LDA gives a neutral P vacancy (next to 1 Al and 3 Ga) in Ga5AlN4P2 [P3] (36-atom cell) a computed widest band gap in the vicinity of the Fermi level of 0.645 eV and a computed occupied-unoccupied gap of 0.000 eV.
LDA predicts that RuOs2P12 [P-1, #2] (remark: doubtful: it includes the strain energy of another functional's geometry) has an E_form of -0.48 eV atom⁻¹.
r²SCAN+SOC gives Pd3PtZnCd [I4/mmm] a near-Fermi-level density of states (DOS, window half-width ≈ 0.4 eV) of 0.602 states/eV per atom.
r²SCAN+SOC predicts that Ta4Nb3W3 [Amm2, #38] has a near-Fermi-level density of states (DOS, window half-width ≈ 0.4 eV) of 0.971 states/eV per atom.
GGA-PBEsol gives a (0001)-oriented NpI3 surface [P6_3/m, #176] (d_slab = 6.8 Å) (remark: not the ground state) a specific surface energy of 0.31 J/m^2.
r²SCAN predicts that Ga8P3As5 [Cm, #8] has a length of lattice vector a of 25.89 Å, a b lattice parameter of 3.950 Å and a lattice parameter c of 6.841 Å.
MACE-MPA-0 (machine-learned potential) predicts that HfZrIr6B [F-43m] has a G_H of 140.7 GPa, a VRH Young's modulus of 363.7 GPa, a highest phonon frequency at q = 0 for the cell used in the calculation of 633.7 cm-1, an E_mix (ref. Zr2Ir6B and Hf2Ir6B, both Fm-3m) of 2.200 meV/atom, a Poisson's ratio (Hill) of 0.292 and a longitudinal sound speed in the polycrystalline material of 5.172 km/s.
GGA-PBEsol gives V3GaC [Cmcm, #63] an E_form of -0.48 eV atom⁻¹.
M05-2X gives Ir at the In position (Ir_In) in rh-In2O3 (1 of 12 replaced) (remark: doubtful) a computed widest band gap in the vicinity of the Fermi level of 4.759 eV. In the lab, undoped In2O3 (corundum type, R-3c) shows a band gap of 3.0 eV (approximate).
r²SCAN predicts that V3Mo3Si2 [R32, #155] has a near-Fermi-level density of states (DOS, window half-width ≈ 0.4 eV) of 0.465 states/eV per atom.
r²SCAN predicts that Ni at the Pt position (Ni_Pt) (11-fold site) in Pt2Si [P31m, #157] (1 of 18 replaced) has a near-Fermi-level density of states (DOS, window half-width ≈ 0.4 eV) of 0.195 states/eV per atom.
r²SCAN gives Cd at the Sc position (Cd_Sc) in ScIn2AlN4 [Amm2, #38] (1 of 4 replaced) a length of lattice vector a of 3.404 Å, a b lattice parameter of 6.902 Å, a lattice parameter c of 9.532 Å, an average of the 4 shortest interatomic distances from the doping site of 2.212 Å and a lattice volume change on a per-atom basis of 0.833 %.
HSE gives a (010)-oriented Rb4Au2O surface [C2/m, #12] (d_slab = 4.3 Å) a computed minimum direct band gap of 2.106 eV.
AM05 predicts that a neutral vacant La site (Va_La) in CsLaTe2 [R-3m, #166] (supercell size: 28 atoms, reference: pure elements) (remark: doubtful: it includes the strain energy of another functional's geometry) has a formation enthalpy of 7.36 eV.
OFR2 predicts that a neutral Si-on-Rh antisite (Si_Rh) (next to 6 Rh, 2 Si and 4 Ti) in Ti2Rh5Si [Pbam, #55] (periodic cell with 32 atoms) has a near-Fermi-level density of states (DOS, window half-width ≈ 0.4 eV) of 0.391 states/eV per atom.
HISS predicts that the (10-10) surface of Sr2MgS3 [P-3m1] (3.5 Å film) has a computed minimum direct band gap of 2.210 eV.
PET-MAD-S 1.6 (machine-learned potential) predicts that Sc5SiSeS3 [Cm] has an atomic volume of 18.9 Å3/atom.
r²SCAN predicts that Si at the Al position (Si_Al) (next to 6 Al, 6 Ni and 2 Pt) in PtNi2Al3 [Pmmm, #47] (1 of 12 replaced) has a near-Fermi-level density of states (DOS, window half-width ≈ 0.4 eV) of 0.382 states/eV per atom.
mBEEF gives Fe at the Ni position (Fe_Ni) in Ni2As [Fm-3m, #225] (1 of 16 replaced) (remark: doubtful: it includes the strain energy of another functional's geometry) an energy of substitution of 0.21 eV.
HSE predicts that Ni substituting for Ti in Ti3Al [P63/mmc] (1 in 18) has a computed occupied-unoccupied gap of 0.000 eV.
GGA-PBEsol gives a (110) film of Hf4C3N (about 11 Å thick ({100} on the underlying cubic axes), with O for the outermost C) an average nearest-neighbor distance of 2.190 Å, a thickness between the outermost atoms of 9.283 Å and a nearest-neighbour distance from a substitution site to the rest of the slab of 2.296 Å.
optB88-vdW gives a (100)-oriented Mg2LaPd2 surface [I4/mmm, #139] (d_slab = 4.1 Å) a near-Fermi-level density of states (DOS, window half-width ≈ 0.2 eV) of 0.439 states/eV per atom.
GGA-PBEsol gives V4MnAl [P4/mmm, #123] a computed bandgap of 0.00 eV.
GGA-PBEsol predicts that RhPd4Zn5 [P4/mmm, #123] has a near-Fermi-level density of states (DOS, window half-width ≈ 0.2 eV) of 0.271 states/eV per atom, a c11 of 184.6 GPa, a c12 of 188.1 GPa, a c13 of 145.5 GPa, a c33 of 238.9 GPa and a c44 of 95.07 GPa.
GGA-PBEsol predicts that Rh3Ga2Al2 [R-3m] has a lowest ω_opt(Γ) (< 0 if imaginary) of 94.28 cm-1.
r²SCAN gives Y2MnIr4Si3 [P-4m2, #115] (remark: not the ground state) a near-Fermi-level density of states (DOS, window half-width ≈ 0.4 eV) of 0.493 states/eV per atom, a spin polarisation of the electronic states near the Fermi level of -6.18 % and a maximum site-projected spin moment of 3.641 Bohr magnetons.
GGA-PBEsol predicts that a (100)-oriented Pt8Ag surface [I4/mmm, #139] (d_slab = 20.2 Å) has a near-Fermi-level density of states (DOS, window half-width ≈ 0.2 eV) of 1.263 states/eV per atom.
GGA-PBEsol gives Ca at the Sr position (Ca_Sr) (next to 4 In and 3 Sn) in Sr2InSn [P2_1/m, #11] (1 of 16 replaced) an energy of substitution of 0.07 eV.
GGA-PBEsol gives MgYAu2Zn2 [P-3m1, #164] an atomic volume of 18.5 Å3/atom.
AM05 predicts that monoclinic Ba2CoSi2O7 has a maximum site-projected spin moment of 2.574 Bohr magnetons.
r²SCAN gives Mo at the W position (Mo_W) (next to 8 Nb) in TaNb3W4 [Pmmm, #47] (Mo doping level: 25%) a near-Fermi-level density of states (DOS, window half-width ≈ 0.4 eV) of 0.715 states/eV per atom.
optPBE-vdW gives a (101)-oriented Cs2TeCl4I2 surface [I4/mmm, #139] (d_slab = 6.3 Å) a computed minimum direct band gap of 2.385 eV.